Zn6Se5Te [P31m, #157]
functional: Stillinger-Weber (force field)
elastic constant C44: 28.91 GPa
Poisson's ratio (Hill average): 0.302
longitudinal speed of sound in a polycrystal: 4.581 km/s
transverse speed of sound in a polycrystal: 2.437 km/s
elastic Debye temperature: 281.9 K

Sr2CaAs2O8 [R-3m, #166]
functional: MACE-MPA-0 (machine-learned potential)
elastic constant C44: 22.95 GPa
highest zone-centre vibration of the computed cell: 871.6 cm⁻¹
Poisson's ratio (Hill average): 0.329
longitudinal speed of sound in a polycrystal: 5.479 km/s
transverse speed of sound in a polycrystal: 2.767 km/s
elastic Debye temperature: 381.9 K

ScAu5 [P-62m, #189]
functional: PET-OMAD-S (machine-learned potential)
elastic constant C44: 34.35 GPa
Poisson's ratio (Hill average): 0.374
longitudinal speed of sound in a polycrystal: 3.471 km/s
transverse speed of sound in a polycrystal: 1.555 km/s
elastic Debye temperature: 202.0 K

MgLaAu4Zn2 [R-3m]
functional: PET-MAD-S 1.6 (machine-learned potential)
elastic constant C44: 24.54 GPa
Poisson's ratio (Hill average): 0.373
longitudinal speed of sound in a polycrystal: 3.140 km/s
transverse speed of sound in a polycrystal: 1.415 km/s
elastic Debye temperature: 176.5 K

Cs2NaMnH6 [P-3m1, #164]
functional: PBEsol
elastic constant C44: 3.66 GPa
largest spin moment on one atom: 1.690 μB
Poisson's ratio (Hill average): 0.240
longitudinal speed of sound in a polycrystal: 2.615 km/s
transverse speed of sound in a polycrystal: 1.529 km/s
elastic Debye temperature: 190.7 K

VSnO4 [I41md, #109]
functional: PET-OMat-S (machine-learned potential)
elastic constant C44: 94.97 GPa
Poisson's ratio (Hill average): 0.301
longitudinal speed of sound in a polycrystal: 7.486 km/s
transverse speed of sound in a polycrystal: 3.996 km/s
elastic Debye temperature: 589.8 K

Co2PdNi4 [R3m, #160]
functional: SevenNet-l3i5 (machine-learned potential)
elastic constant C44: 73.27 GPa
Poisson's ratio (Hill average): 0.341
longitudinal speed of sound in a polycrystal: 6.204 km/s
transverse speed of sound in a polycrystal: 3.047 km/s
elastic Debye temperature: 451.0 K

V3RuTe6 [R-3, #148]
functional: PBEsol
remark: not the ground state
elastic constant C44: 42.64 GPa
highest zone-centre vibration of the computed cell: 222.2 cm⁻¹
largest spin moment on one atom: 1.750 μB

MnFe2Co [P-6m2, #187]
functional: SevenNet-l3i5 (machine-learned potential)
elastic constant C44: 79.87 GPa
Poisson's ratio (Hill average): 0.127
longitudinal speed of sound in a polycrystal: 5.315 km/s
transverse speed of sound in a polycrystal: 3.475 km/s
elastic Debye temperature: 506.8 K

BaZnAl2 [R-3m]
functional: PET-MAD-S 1.6 (machine-learned potential)
elastic constant C44: 26.73 GPa
Poisson's ratio (Hill average): 0.255
longitudinal speed of sound in a polycrystal: 4.271 km/s
transverse speed of sound in a polycrystal: 2.450 km/s
elastic Debye temperature: 274.0 K

Ti2TaNbAl12 [P4/mmm, #123]
functional: PET-OMat-S (machine-learned potential)
elastic constant C44: 89.54 GPa
Poisson's ratio (Hill average): 0.196

chalcopyrite silver aluminum diselenide
functional: HSE06
elastic constant C44: 24.96 GPa
Poisson's ratio (Hill average): 0.347
longitudinal speed of sound in a polycrystal: 4.098 km/s
transverse speed of sound in a polycrystal: 1.982 km/s
elastic Debye temperature: 227.7 K

BaLaPSe [R3m]
functional: HSE06
elastic constant C44: 38.59 GPa
Poisson's ratio (Hill average): 0.247
longitudinal speed of sound in a polycrystal: 4.393 km/s
transverse speed of sound in a polycrystal: 2.546 km/s
elastic Debye temperature: 265.4 K

Ti5IrGa2 [I4/mmm, #139]
functional: MACE-MPA-0 (machine-learned potential)
elastic constant C44: 56.22 GPa
Poisson's ratio (Hill average): 0.352
longitudinal speed of sound in a polycrystal: 4.997 km/s
transverse speed of sound in a polycrystal: 2.390 km/s
elastic Debye temperature: 318.4 K

Ag3TaSSe3 [R3m, #160]
functional: PET-OMat-S+D3(BJ) (machine-learned potential)
elastic constant C44: 14.73 GPa
Poisson's ratio (Hill average): 0.333
longitudinal speed of sound in a polycrystal: 2.553 km/s
transverse speed of sound in a polycrystal: 1.278 km/s
elastic Debye temperature: 140.8 K

IrPdCuGa [F-43m]
functional: PBEsol
elastic constant C44: 114.4 GPa
Poisson's ratio (Hill average): 0.353
longitudinal speed of sound in a polycrystal: 4.845 km/s
transverse speed of sound in a polycrystal: 2.312 km/s
elastic Debye temperature: 326.7 K

Ti2InAl [P4/mmm, #123]
functional: PET-OMAD-S (machine-learned potential)
elastic constant C44: 86.14 GPa
Poisson's ratio (Hill average): 0.282
longitudinal speed of sound in a polycrystal: 5.611 km/s
transverse speed of sound in a polycrystal: 3.090 km/s
elastic Debye temperature: 397.9 K

MnFe8Co3Ni4 [P4mm, #99]
functional: PET-OMat-S (machine-learned potential)
elastic constant C44: 105.5 GPa
Poisson's ratio (Hill average): 0.282

CsKCd2Sb2 [P-3m1, #164]
functional: PBEsol
elastic constant C44: 10.78 GPa
Poisson's ratio (Hill average): 0.230
longitudinal speed of sound in a polycrystal: 2.992 km/s
transverse speed of sound in a polycrystal: 1.772 km/s
elastic Debye temperature: 176.5 K

Ru2CoCuAl2 [P4/mmm]
functional: SevenNet-0 (machine-learned potential)
elastic constant C44: 95.83 GPa
Poisson's ratio (Hill average): 0.383
longitudinal speed of sound in a polycrystal: 5.937 km/s
transverse speed of sound in a polycrystal: 2.585 km/s
elastic Debye temperature: 369.7 K

La3Pd2Ag [R-3c, #167]
functional: SevenNet-0 (machine-learned potential)
elastic constant C44: 11.24 GPa
Poisson's ratio (Hill average): 0.421
longitudinal speed of sound in a polycrystal: 3.182 km/s
transverse speed of sound in a polycrystal: 1.175 km/s
elastic Debye temperature: 128.9 K

W4CoCuAl10 [P4/mmm, #123]
functional: PET-OMat-S (machine-learned potential)
elastic constant C44: 93.73 GPa
Poisson's ratio (Hill average): 0.242

V5W2Cr [I4/mmm, #139]
functional: MACE-MPA-0 (machine-learned potential)
elastic constant C44: 40.38 GPa
Poisson's ratio (Hill average): 0.388
longitudinal speed of sound in a polycrystal: 5.730 km/s
transverse speed of sound in a polycrystal: 2.449 km/s
elastic Debye temperature: 342.8 K

ScHfSn [P4/nmm, #129]
functional: PET-OMat-S (machine-learned potential)
elastic constant C44: 35.42 GPa
Poisson's ratio (Hill average): 0.312
longitudinal speed of sound in a polycrystal: 3.877 km/s
transverse speed of sound in a polycrystal: 2.026 km/s
elastic Debye temperature: 235.8 K